Crystal, Space group, System, Theory, Remark, Result
Mn3Pt2, P4/mmm, +1% uniaxial strain along [100], GGA-PBEsol, not the ground state; doubtful, average DOS within approximately ±0.2 eV of the Fermi level 0.784 states/eV per atom; spin polarization near E_F 15.07 %; maximum local spin moment 3.739 Bohr magnetons; strain energy E_s 0.661 meV per atom; axial stress under uniaxial loading (tensile positive) 1.629 GPa
Ta3W2Mo, No. 35, -, r2SCAN meta-GGA, -, average DOS within approximately ±0.2 eV of the Fermi level 0.705 states/eV per atom; isotropically averaged Drude plasma energy 6.980 eV; ρ × λ (directional average) 7.324 10⁻¹⁶ Ω m²
TiVGe, No. 129, -, SG4, -, average DOS within approximately ±0.2 eV of the Fermi level 0.542 states/eV per atom
ZrRh, Pnma, -, GGA-PBEsol, -, average DOS within approximately ±0.2 eV of the Fermi level 0.544 states/eV per atom
RuNi, No. 156, -, GGA-PBEsol, -, average DOS within approximately ±0.2 eV of the Fermi level 1.499 states/eV per atom; isotropically averaged Drude plasma energy 6.090 eV; Drude ħω_p (ab-plane component) 6.723 eV; Drude ħω_p (c-axis component) 4.569 eV; ρ × λ (directional average) 5.180 10⁻¹⁶ Ω m²; ab-plane ρ × λ 4.308 10⁻¹⁶ Ω m²
ZrMoSe4, No. 12, -, HSE06 hybrid DFT, -, average DOS within approximately ±0.2 eV of the Fermi level 0.148 states/eV per atom; spin polarization near E_F 86.92 %; maximum local spin moment 1.862 Bohr magnetons
Zr3WIn2C2, No. 156, -, TM, -, average DOS within approximately ±0.2 eV of the Fermi level 0.323 states/eV per atom
HfAu5Al4, P4/mmm, -, vdW-DF2, -, average DOS within approximately ±0.2 eV of the Fermi level 0.513 states/eV per atom
LaRhAs, P63/mmc, -, GGA-PBEsol, -, average DOS within approximately ±0.2 eV of the Fermi level 0.981 states/eV per atom
La2InGe, No. 38, -, GGA-PBEsol, -, average DOS within approximately ±0.2 eV of the Fermi level 1.028 states/eV per atom; Fermi-surface average of v_F 2.240 10⁵ m/s; Hill-averaged shear modulus G_H 27.32 GPa; modulus of elasticity (Hill average) 70.84 GPa; isotropically averaged Drude plasma energy 2.635 eV; ρ × λ (directional average) 19.55 10⁻¹⁶ Ω m²
Mg6Ga2N, No. 225, -, GGA-PBEsol, -, average DOS within approximately ±0.2 eV of the Fermi level 0.438 states/eV per atom
MoAgNi2, No. 119, -, WC, -, average DOS within approximately ±0.2 eV of the Fermi level 1.027 states/eV per atom; Fermi-surface average of v_F 2.298 10⁵ m/s
Sc2ZrIn, No. 123, +2% (001) biaxial strain, mBEEF, -, average DOS within approximately ±0.2 eV of the Fermi level 0.874 states/eV per atom; Fermi-surface average of v_F 3.311 10⁵ m/s; strain energy E_s 4.316 meV per atom; mean in-plane stress (negative in compression) 0.867 GPa
CMo2, No. 164, -1.5% (10-10) biaxial strain, WC, -, average DOS within approximately ±0.2 eV of the Fermi level 0.459 states/eV per atom; Fermi-surface average of v_F 6.503 10⁵ m/s; strain energy E_s 10.07 meV per atom; mean in-plane stress (negative in compression) -9.030 GPa
V5Pd, No. 65, at 3 gigapascals, WC, -, average DOS within approximately ±0.2 eV of the Fermi level 0.904 states/eV per atom
Heusler VNi2Al, -, -, HISS, -, average DOS within approximately ±0.2 eV of the Fermi level 0.431 states/eV per atom; Fermi-surface average of v_F 4.682 10⁵ m/s
MgZrIrNi, No. 216, -, rSCAN, -, average DOS within approximately ±0.2 eV of the Fermi level 0.588 states/eV per atom; Fermi-surface average of v_F 4.990 10⁵ m/s
SrHg2In2, No. 139, -, r²SCAN+rVV10, -, average DOS within approximately ±0.2 eV of the Fermi level 0.345 states/eV per atom
delta-Al3Ni2, No. 164, -1% uniaxial strain parallel to [11-20], DFT-LDA, -, average DOS within approximately ±0.2 eV of the Fermi level 0.258 states/eV per atom; strain energy E_s 0.949 meV per atom; axial stress under uniaxial loading (tensile positive) -2.335 GPa
EuGe2-type barium disilicide, -, -, r2SCAN meta-GGA, -, average DOS within approximately ±0.2 eV of the Fermi level 0.284 states/eV per atom; Fermi-surface average of v_F 5.648 10⁵ m/s
ZrNb3C4, No. 221, -, OFR2, -, average DOS within approximately ±0.2 eV of the Fermi level 0.342 states/eV per atom
L12 TaCo3, No. 221, +1.5% (001) biaxial strain, r2SCAN meta-GGA, -, average DOS within approximately ±0.2 eV of the Fermi level 0.715 states/eV per atom; Fermi-surface average of v_F 2.914 10⁵ m/s; strain energy E_s 6.948 meV per atom; mean in-plane stress (negative in compression) 6.108 GPa
HfRuN, No. 129, -, GGA-PBEsol, -, average DOS within approximately ±0.2 eV of the Fermi level 0.688 states/eV per atom; Hill-averaged shear modulus G_H 155.9 GPa; modulus of elasticity (Hill average) 394.5 GPa; elastic stiffness c11 479.4 GPa; elastic stiffness c12 221.1 GPa; elastic stiffness c13 165.7 GPa
MgCdCu2O4, R3m, -, r2SCAN meta-GGA, -, average DOS within approximately ±0.2 eV of the Fermi level 0.357 states/eV per atom; spin polarization near E_F -78.67 %; maximum local spin moment 0.651 Bohr magnetons